DFT results

crystal, symmetry, system, functional, remark, result
MgAgSb, I-4c2, "Li on Mg's site, in the growth that favours it most", r2SCAN with HSE06 band edges, -, ΔH_f (E_F = E_VBM + E_g/2) 0.11 eV
Y₅Co₅Ga(001) surface, Cmcm, "outermost layer YCo, subsurface Y", r2SCAN, -, work function φ 3.3 eV
zinc-blende GaAs, -, Sr_{Ga}, DD-RSH-CAM, -, "ZPL position for electron capture by a center of charge 0 0.97 eV; lattice reorganization energy λ (e⁻ capture, initial q = 0) 0.41 eV; average phonon energy for electron capture in charge state 0 17 meV; lower bound on the HR factor for electron capture at charge 0 23.8; classical NMP barrier (e⁻ capture, initial charge state 0) 0.19 eV; PL band maximum ħω_max for radiative capture of a CBM electron in charge state 0 0.56 eV"
Sr₅CaAl₂O₈F₂, Fmm2, Li_{Ca}, r2SCAN with HSE06 band edges, further charges may be stable, number of unpaired electrons in the 0 charge state 1; number of unpaired electrons in the -1 charge state 0.00
Ag₂InSbS₄(010) surface, Pmn2₁, "outermost layer Ag₂S₂, subsurface Sb", r2SCAN+rVV10, -, surface formation energy 0.3 J m⁻²
Au2O3, Fdd2, Nd on Au's site, r2SCAN with HSE06 band edges, 4f levels left out, donor level (+/0) above E_v 0.27 eV; donor ionization energy (+/0) 2.24 eV
wurtzite GaN, -, (Li_{Ga} + O_{N}) complex, HSE06, -, donor level (+/0) above E_v 0.16 eV; donor ionization energy (+/0) 3.04 eV; acceptor ionization energy (0/-) 0.72 eV; acceptor level (0/-) below E_c 2.48 eV
Li₂CuW₂O₈(122̄) surface, P1̄, "outermost layer O (out of LiO₄), subsurface LiO₄, CuW₂, LiO₃ (out of LiO₄) and LiO₄, from the bulk band edges", r2SCAN, -, E_vac − E_CBM 6.4 eV
monoclinic Y₂WO₆, -, "O vacancy diffusion, ion charge: -2, path: the easiest that leads in all three directions", r2SCAN on a learned potential's paths, -, migration barrier E_m for 3D percolation 1.52 eV
α-quartz SiO₂, -, (B_{Si} + Fᵢ) complex, HSE06, B_Si–F_i(-2) is lower with its parts further apart; B_Si–F_i can rearrange into a lower defect; F_i can rearrange into a lower defect, E_b (positive if bound) for (B_{Si}-Fᵢ)²⁻ from B_{Si}⁻ + Fᵢ⁻ -1.48 eV
Ba₂SrWO₆, C2/m, "F_{O}, Wyckoff position 4i (0.28, 0, 0.21)", r2SCAN with HSE06 band edges, further charges may be stable, emission FWHM at room temperature for hole capture in charge state 0 0.68 eV
LaCuNb₂O₇Br(001) surface, P4/mmm, "outermost layer a half layer of CuBr, subsurface O, from the bulk band edges", HSE06, -, E_vac − E_CBM 6.0 eV